Computed values

A C atom (in C2H4O; bonded to 3 H and C) of reacted MeCHO (turned into C3H7O (with CH3 from the slab, on Si)) on α-cristobalite SiO2(101) surface with 2.4 OSi(CH3)3 and 2.4 OH groups per nm² (at a coverage of 0.61/nm²) was studied in r2SCAN on r2SCAN+rVV10 geometries (remark: one of several forms of this termination; other products may be lower), where its Bader atomic charge q(C) in the electronic ground state equals -0.04 e, its QTAIM charge of C in the presence of the core hole, including the hole's charge equals -1.11 e and its Bader electrons gained by the adsorbate upon core-hole creation (overestimates the charge transfer) equals 0.23.
A C atom (in C7H10Ru; bonded to 3 C and Ru) of the adsorbed product of the step Si-H* + Ru(EtCp)(dmpd) → Si-Ru(EtCp)* + Hdmpd (dmpd = 2,4-dimethylpentadienyl) on dimerized Si(100) (2×1) with a monolayer of H, one on each dimer atom (at a coverage of 0.85/nm²) was studied in r2SCAN on r2SCAN+rVV10 geometries (remark: the product may have lower forms; less sure, as electrons probably drifted into a level that the hole pulls down), where its QTAIM charge of C in the presence of the core hole, including the hole's charge equals -1.18 e and its Bader electrons gained by the adsorbate upon core-hole creation (overestimates the charge transfer) equals 0.45.
A C atom (bonded to H and 2 O) of intact adsorbed HCOOH on O-covered Mo(110) (0.50 ML, threefold sites, 2×1) (at a coverage of 0.89/nm²) was studied in r2SCAN on r2SCAN+rVV10 geometries (remark: at best metastable, as a reacted form is lower), where its Bader atomic charge q(C) in the electronic ground state equals 1.61 e, its QTAIM charge of C in the presence of the core hole, including the hole's charge equals 0.37 e and its Bader electrons gained by the adsorbate upon core-hole creation (overestimates the charge transfer) equals 1.03.
A C atom (bonded to 2 H, C and S) of intact adsorbed BuSH on bare Cu(111) slab (at a coverage of 1.14/nm²) was studied in r2SCAN on r2SCAN+rVV10 geometries, where its Bader atomic charge q(C) in the electronic ground state equals -0.09 e, its QTAIM charge of C in the presence of the core hole, including the hole's charge equals -1.07 e and its Bader electrons gained by the adsorbate upon core-hole creation (overestimates the charge transfer) equals 0.58.
Within r2SCAN on r2SCAN+rVV10 geometries, a C atom (in C3H9Si; bonded to 3 H and Si; C-Si 1.85 Å; one of 2 alike) of the adsorbed product of the step SiMe3Cl → SiMe3* + Cl* on pristine α-Al2O3(0001) (at a coverage of 0.73/nm²) (remark: the product may have lower forms) is found to have a Bader atomic charge q(C) in the electronic ground state of -0.81 e, a QTAIM charge of C in the presence of the core hole, including the hole's charge of -1.45 e, a Bader electrons gained by the adsorbate upon core-hole creation (overestimates the charge transfer) of 0.10 and a CLS_max − CLS_min for C 1s over like atoms (initial state) of 0.37 eV.
Within r2SCAN on r2SCAN+rVV10 geometries, a C atom (bonded to 2 H, N and C; one of 2 alike) of intact adsorbed SiMe3(NEt2) on Ru(0001) with one hcp-bound O atom per four top-layer Ru atoms (2×2 periodicity) (at a coverage of 0.99/nm²) is found to have a Bader atomic charge q(C) in the electronic ground state of 0.41 e, a QTAIM charge of C in the presence of the core hole, including the hole's charge of -0.74 e, a Bader electrons gained by the adsorbate upon core-hole creation (overestimates the charge transfer) of 0.31 and a CLS_max − CLS_min for C 1s over like atoms (initial state) of 0.21 eV.
A C atom (bonded to 3 H and Si; one of 2 alike) of intact adsorbed SiMe2(NMe2)2 on hydroxylated m-HfO2(-111) slab with 2.3 singly coordinated and 2.3 bridge-bonded OH groups per nm² of surface (at a coverage of 0.76/nm²) was studied in r2SCAN on r2SCAN+rVV10 geometries, where its Bader atomic charge q(C) in the electronic ground state equals -0.77 e, its QTAIM charge of C in the presence of the core hole, including the hole's charge equals -1.41 e, its Bader electrons gained by the adsorbate upon core-hole creation (overestimates the charge transfer) equals 0.09 and its CLS_max − CLS_min for C 1s over like atoms (initial state) equals 0.21 eV.
Within r2SCAN on r2SCAN+rVV10 geometries, a C atom (bonded to 2 H and 2 C; one of 2 alike) of gaseous (di-sec-butylamino)silane (SiH3(NsBu2)) (isolated gas-phase molecule) is found to have a Bader atomic charge q(C) in the electronic ground state of 0.06 e, a QTAIM charge of C in the presence of the core hole, including the hole's charge of -1.04 e and a CLS_max − CLS_min for C 1s over like atoms (initial state) of 0.08 eV.
A C atom (in C2H6In; bonded to 3 H and In; one of 2 alike) of reacted InMe3 (split into C2H6In (on Ge) and CH3 (on Ge)) on clean Ge(100)-p(2×2) with buckled dimers (at a coverage of 0.78/nm²) was studied in r2SCAN on r2SCAN+rVV10 geometries (remark: other products may be lower), where its Bader atomic charge q(C) in the electronic ground state equals -0.41 e, its QTAIM charge of C in the presence of the core hole, including the hole's charge equals -1.23 e, its Bader electrons gained by the adsorbate upon core-hole creation (overestimates the charge transfer) equals 0.35 and its CLS_max − CLS_min for C 1s over like atoms (initial state) equals 0.09 eV.
A C atom (bonded to 2 H and O, and to Ir of the surface) of intact adsorbed HCHO on bare Ir(111) slab (at a coverage of 0.98/nm²) was studied in r2SCAN on r2SCAN+rVV10 geometries (remark: at best metastable, as a reacted form is lower), where its Bader atomic charge q(C) in the electronic ground state equals 0.32 e, its QTAIM charge of C in the presence of the core hole, including the hole's charge equals -0.54 e and its Bader electrons gained by the adsorbate upon core-hole creation (overestimates the charge transfer) equals 0.81.
A C atom (bonded to H, C and N; 3.0 Å above the adsorbate-free surface's top heavy atom) of intact adsorbed imidazole on clean TiN(100) surface (at a coverage of 0.86/nm²) was studied in r2SCAN on r2SCAN+rVV10 geometries (remark: the hole is probably overscreened in this small cell), where its QTAIM charge of C in the presence of the core hole, including the hole's charge equals -0.82 e and its Bader electrons gained by the adsorbate upon core-hole creation (overestimates the charge transfer) equals 0.83.
Within r2SCAN on r2SCAN+rVV10 geometries, a C atom (in C2H6N; bonded to 3 H and N; one of 2 alike) of reacted Sn(NMe2)4 (split into C6H18N3Sn (on Rh) and C2H6N (on Rh)) on bare Rh(111) slab (at a coverage of 1.01/nm²) (remark: other products may be lower) is found to have a Bader atomic charge q(C) in the electronic ground state of 0.34 e, a QTAIM charge of C in the presence of the core hole, including the hole's charge of -0.76 e and a Bader electrons gained by the adsorbate upon core-hole creation (overestimates the charge transfer) of 0.66.